DFT results

PBEsol ΔSCF on r²SCAN+rVV10 geometries gives a surface Mg atom (bonded to 5 O, and to O of the adsorbate; 0.1 Å above the adsorbate-free surface's top heavy atom; one of 2 alike) beside reacted hexafluoroacetylacetone (enol) (split into C5HF6O2 (on Mg) and H (on O)) on clean MgO(100) slab (surface concentration Γ = 0.71 nm⁻²) (remark: its lab check passed, but had no case like this; its calibration, in a metal, may not carry over; other products may be lower) a core-level Mg 2p3/2 binding energy (from the vacuum level of the adsorbate-free surface, calibrated to one measured line) of 53.87 eV.